GGA-PBE run on (110) TaNbGa6 surface (Cmme), 11.5 Å thick layer finished: surface energy = 1.21 J/m2
MACE-MPA-0+D3(BJ) (machine-learned potential) run on (100) θ-aluminum(III) oxide surface (C2/m), 5.8 Å thick layer finished: surface energy = 0.91 J/m2 [experiment: Al2O3 (phase not stated): mean surface energy = 0.905 J/m² (polycrystal)]
revPBE run on NiAs-type CrSb (P63/mmc), (11-20) surface, 8.0 Å film (remark: doubtful: it includes the strain energy of another functional's geometry) finished: surface energy = 0.91 J/m2
GGA-PBEsol run on (010) Fe6Co5Ni surface (Cmmm), 17.8 Å thick layer finished: surface energy = 2.63 J/m2
GGA-PBEsol run on (11-20) SnGeSeTe surface (R3m), 4.2 Å thick layer finished: surface energy = 0.27 J/m2
PET-OMAD-S (machine-learned potential) run on Si2N2O (disilicon dinitride oxide) (Cmc21), (110) surface, 4.7 Å thick layer finished: surface energy = 1.88 J/m2
GGA-PBE run on NbAs2 (niobium diarsenide) (C2/m), (100) surface, 12.2 Å thick layer (remark: doubtful: it includes the strain energy of another functional's geometry) finished: surface energy = 1.46 J/m2
optB88-vdW run on SiO2 (silicon(IV) oxide) (I-4), (110) surface, 6.3 Å thick layer (remark: doubtful: it includes the strain energy of another functional's geometry) finished: surface energy = 1.73 J/m2 [experiment: SiO2 (amorphous): mean surface energy = 0.259 J/m² (296 K, surface in air, HF solution calorimetry)]